r²SCAN+rVV10 predicts that the reaction SiH3(nBu) → SiH2(nBu)* + H* (SiH3(nBu) = butylsilane) on amorphous Al2O3 with 7.2×10¹⁴ OH/cm² (1.11 nm² cell) (remark: one patch of a glass that a learned potential made; the product is barely a minimum; the slab has a lower form) has a Si–O bond length of the newly formed bond in the product of 1.73 Å and a H–Al bond length of the newly formed bond in the product of 1.58 Å.
ωB97M-V//r²SCAN+rVV10 gives HfCl4 at the OH-terminated 4H-SiC(0001) surface, one OH per topmost Si (coverage 1.02 per nm², intact) (remark: not checked against measurements; an idealized termination) an adsorption energy, defined as E(adsorbate/surface) − E(surface) − E(free adsorbate) of -0.48 eV.
PBE0-D3(BJ) gives the gas-phase reaction GaMe2(NiPr2) → GaMe2 + NiPr2 (remark: not checked against measurements) a bond-breaking enthalpy at 298 K of 311.4 kJ/mol and a reaction entropy at 298 K and 1 bar of 198 J/(mol K).
HISS predicts that nitrogen substituting for silicon with added hydrogen close to the interface between Al2O3 and Si(001) (3.5 Å into the Si from interface 1, the upper (001) face of Si against Al2O3) (remark: one site in one model; the passivant doesn't stay bonded at the defect; not checked against measurements) has a binding energy Eb referenced to an isolated H atom, positive for a bound state, with the defect charge unchanged at 0 of 3.10 eV, a binding energy referenced to a single H atom in vacuum (Fermi level midway between the Si VBM and CBM, positive for exothermic binding) of 3.10 eV and a binding energy relative to an isolated H atom with the Fermi level at the Si conduction band minimum (positive = bound) of 2.89 eV.